- monoclinic Y<sub>4</sub>CoAg(001) (space group C2/c), 11.6 Å film: HSE06 hybrid DFT (remark: doubtful: it includes the strain energy of another functional's geometry) surface energy σ 1.2 J/m^2
- tetragonal MgIrZn<sub>2</sub>(100) (space group I4/mmm), 3.8 Å film: HISS+SOC (remark: doubtful) density of electronic states g(E) within roughly 0.2 eV on either side of the Fermi level 0.470 states/eV per atom
- γ′-TiCo<sub>3</sub>, niobium-on-titanium substitution, 1 in 8: r2SCAN meta-GGA (remark: doubtful) energy of substitution 0.8 eV
- InGa6P3NSb3 (space group Cm): r2SCAN meta-GGA ρ<sub>calc</sub> 5.260 g cm⁻³, mean nearest-neighbour distance 2.334 Å, lattice parameter a 13.39 Å, unit cell dimension b 3.986 Å, c 11.95 Å, interaxial angle β in the conventional cell 95.29 degrees
- tetragonal MnFeIr<sub>2</sub>Co<sub>2</sub>Ga<sub>2</sub> (space group P-4m2), vanadium-on-manganese substitution, 1 in 4: PBEsol+DMFT largest persistent d-electron local moment in the paramagnet 3.612 μ_B, instantaneous d-shell moment (maximum over sites) 3.770 μ_B
- huntite-type LaFe<sub>3</sub>B<sub>4</sub>O<sub>12</sub>, neutral missing iron atom, 40-atom cell: TASK (remark: not the ground state) net spin magnetic moment per cell 22 μ_B, maximum site-projected spin moment 4.251 μ_B
- orthorhombic Rh<sub>3</sub>CuAl<sub>4</sub> (space group Pmmm), neutral antisite aluminum on the rhodium sublattice (site 1 of 2), 32-atom cell, from the pure elements: PET-OMAD-S (machine-learned potential) E<sub>f</sub> 2.3 eV
- cubic MgYNiCu(110) (space group F-43m), 4.6 Å film: SevenNet-l3i5 (machine-learned potential) surface energy σ 0.8 J/m^2
- monoclinic Sr<sub>2</sub>SnF<sub>8</sub> (space group C2/m), niobium-on-tin substitution, 1 in 4: PET-OMat-S (machine-learned potential) energy of substitution -2.4 eV
- WCr<sub>2</sub>, thin (001)-oriented layer, about 13 Å thick, with V for the outermost Cr: r2SCAN meta-GGA (remark: doubtful) total magnetic moment per atom 0.4 μB/atom
- monoclinic YAl<sub>3</sub>O<sub>6</sub>(001) (space group C2/c), 10.2 Å film: TM IP 6.2 eV
- rhombohedral PtCu<sub>6</sub> (space group R-3m): MEAM (force field) stiffness matrix element C11 257.1 GPa, stiffness matrix element C12 115.1 GPa, stiffness matrix element C13 60.07 GPa, stiffness matrix element C33 309.5 GPa, stiffness matrix element C44 16.48 GPa
- tetragonal HfRuPtSi<sub>2</sub>(100) (space group I-4m2), 7.9 Å film: r2SCAN+rVV10+SOC density of electronic states g(E) within roughly 0.2 eV on either side of the Fermi level 0.544 states/eV per atom
- NaCl-type scandium monoselenide, sodium-on-scandium substitution, 1 in 16: DFT-LDA density of electronic states g(E) within roughly 0.4 eV on either side of the Fermi level 0.606 states/eV per atom
- Cu2SiSe4 (space group I-42m), neutral Cu-on-Si antisite, 35-atom cell, from the pure elements: r2SCAN+D4 E<sub>f</sub> 2.1 eV
- MgY2In9 (space group P4/mmm), neutral In vacancy (site 1 of 4), 24-atom cell: HSE06 hybrid DFT density of electronic states g(E) within roughly 0.4 eV on either side of the Fermi level 0.386 states/eV per atom
- monoclinic FeNi<sub>3</sub>B<sub>2</sub> (space group C2), zinc-on-nickel substitution (next to 4 B, 4 Fe and 7 Ni), 8.33% Zn: HSE12 density of electronic states g(E) within roughly 0.4 eV on either side of the Fermi level 0.227 states/eV per atom, degree of spin polarisation around E<sub>F</sub> -15.76 %, net spin magnetic moment per cell 11.77 μ_B, maximum site-projected spin moment 3.101 μ_B
- tetragonal Hf<sub>2</sub>PdCu<sub>2</sub> (space group P4/mbm), silver-on-palladium substitution, 1 in 6: r2SCAN+rVV10 energy of substitution 1.1 eV
- monoclinic Ta<sub>4</sub>Mo<sub>3</sub>(100) (space group C2/m), 10.1 Å film: EAM (force field) surface energy σ 2.6 J/m^2
- Zn6S5Te (space group C2), (100) surface, 5.8 Å film: GGA-PBEsol surface energy σ 0.5 J/m^2
- trigonal PoSbBr (space group P3m1): DFT-LDA lowest q = 0 optical phonon frequency ν<sub>opt</sub> (minus sign if imaginary) 75.28 cm-1
- orthorhombic Ca<sub>2</sub>PdCuAl<sub>4</sub> (space group Amm2): r2SCAN+D3(BJ)-ATM density of electronic states g(E) within roughly 0.4 eV on either side of the Fermi level 0.364 states/eV per atom
- triclinic AuCuSn<sub>3</sub>(110) (space group P-1), 7.6 Å film: GGA-PBEsol mean nearest-neighbour distance 2.629 Å, extent of the slab's atomic coordinates along the surface normal 6.785 Å, shortest interatomic distance d<sub>min</sub> 2.505 Å
- ZrTaSi (space group P4/nmm), (100) surface, 9.5 Å film: r2SCAN+SOC (remark: doubtful: it includes the strain energy of another functional's geometry) surface energy σ 2.6 J/m^2